When CrP₂O₈ in C2/c is calculated with r2SCAN, the average volume per atom is 13 Å3/atom.
When 1T-NbSe2 in P-3m1 is calculated with r2SCAN+rVV10, the % change in a per 1% change in cell volume is 0.16 and the Δc/c (%) per 1% ΔV/V is 0.69.
We ran r2SCAN + SOC on BaCuTeF in P4/nmm (remark: The undoped crystal's own electrons and holes change the coefficient by 10 μV/K or more up to 10¹⁸ per cm³ at 900 K, and the second set's often at heavier doping and lower temperature too. Those values hang on the gap, and on giving electrons and holes the same relaxation time. r2SCAN usually makes a gap too narrow. HSE06 gives these bands a gap of 1.72 eV) and found that its intrinsic electrical conductivity in the a direction divided by the relaxation time at 600 K is 0.00023 ×10¹⁸ per Ω m s, its intrinsic electrical conductivity in the a direction divided by the relaxation time at 900 K is 0.013 ×10¹⁸ per Ω m s, its intrinsic c-axis conductivity normalised by the relaxation time τ at 600 K is 2.4e-05 ×10¹⁸ per Ω m s and its intrinsic c-axis conductivity normalised by the relaxation time τ at 900 K is 0.0012 ×10¹⁸ per Ω m s.
When valence-band holes in SrPtGeO₅ in C2/c is calculated with r2SCAN + SOC (remark: The undoped crystal's own electrons and holes change the coefficient by 10 μV/K or more up to 10¹⁹ per cm³ at 600 K and up to 10²⁰ at 900 K, and the second set's often at heavier doping and lower temperature too. Those values, of which some even have their sign reversed, hang on the gap, and on giving electrons and holes the same relaxation time. r2SCAN usually makes a gap too narrow. HSE06 gives these bands a gap of 1.90 eV), the Seebeck coefficient α for a doping density of 1e+18/cm³ at 600 K is 190 μV/K, the Seebeck coefficient α for a doping density of 1e+19/cm³ at 600 K is 552 μV/K, the Seebeck coefficient α for a doping density of 1e+20/cm³ at 600 K is 373 μV/K and the Seebeck coefficient α for a doping density of 1e+21/cm³ at 600 K is 171 μV/K.
When Na₂Mn(SO₄)₂ in C2/c is calculated with r2SCAN+U (remark: without LO-TO splitting), the highest Γ-point phonon frequency is 1167 cm⁻¹.
We ran r2SCAN + SOC on electrons in SrAl2Se4 in Cccm and found that its (PF/τ)_max (300 K, abs(S) ≥ 100 μV/K) is 12 ×10¹⁰ W/(m K² s).
When IrSe₂F in C2/m (at a temperature of 600 K) is calculated with r2SCAN, the 100 × F_cubic/F_harmonic at classical thermal displacements is 21, the percentage contribution of four-phonon processes to the scattering of heat-carrying phonons is 8 and the off-diagonal contribution to lattice thermal conductivity in percent is 1.
We ran r2SCAN on β-tungsten silicide and found that its % change in a per 1% change in cell volume is 0.35 and its Δc/c (%) per 1% ΔV/V is 0.29.
When TbNi₂Ge₂ in I4/mmm is calculated with r2SCAN, the % change in a per 1% change in cell volume is 0.34 and the Δc/c (%) per 1% ΔV/V is 0.32.
We ran r2SCAN on Cs₂Cd(SeO₃)₂ in R3̄m and found that its gravimetric heat capacity at constant volume (298 K) is 0.356 kJ/(kg K).
We ran r2SCAN on NaPr(SeO₄)₂ in P1̄ (at a temperature of 300 K) and found that its 50% quantile of the κL-weighted phonon frequency distribution is 44 cm⁻¹ and its 90% quantile of the κL-weighted phonon frequency distribution is 230 cm⁻¹.
We ran HSE06 + SOC on n-type conduction in Ba₃CaPdO₆ in R3̄c (remark: The electrons are so heavy that they may hop rather than move in bands, which the calculation assumes) and found that its Seebeck coefficient α for a doping density of 1e+18/cm³ at 600 K is -812 μV/K, its Seebeck coefficient α for a doping density of 1e+19/cm³ at 600 K is -613 μV/K, its Seebeck coefficient α for a doping density of 1e+20/cm³ at 600 K is -415 μV/K and its Seebeck coefficient α for a doping density of 1e+21/cm³ at 600 K is -216 μV/K.
We ran r2SCAN on CuSeO4 in Pnma and found that its u_rms(Cu) along a at 298 K is 0.092 Å, its r.m.s. amplitude of vibration of copper parallel to the b axis at 298 K is 0.089 Å, its Cu c-axis RMS displacement at 298 K is 0.105 Å, its u_rms(Se) along a at 298 K is 0.072 Å, its r.m.s. amplitude of vibration of selenium parallel to the b axis at 298 K is 0.083 Å and its Se c-axis RMS displacement at 298 K is 0.081 Å.
We ran r2SCAN+rVV10 on AgCrTe2 in R3m and found that its one-dimensional rms displacement of Ag atoms at 298 K is 0.174 Å, its one-dimensional rms displacement of Cr atoms at 298 K is 0.098 Å and its one-dimensional rms displacement of Te atoms at 298 K is 0.103 Å.
We ran r2SCAN on Mg₂ZnSe₂S in Cmc2₁ (at a temperature of 300 K) and found that its lattice contribution to the thermal conductivity parallel to a is 9.8 W/m·K, its lattice thermal conductivity along [010] is 11 W/m·K and its c-axis lattice thermal conductivity is 11 W/m·K.
We ran r2SCAN on SC16 gallium monoarsenide (at a temperature of 600 K) and found that its 100 × F_cubic/F_harmonic at classical thermal displacements is 23, its percentage contribution of four-phonon processes to the scattering of heat-carrying phonons is 11 and its off-diagonal contribution to lattice thermal conductivity in percent is 4.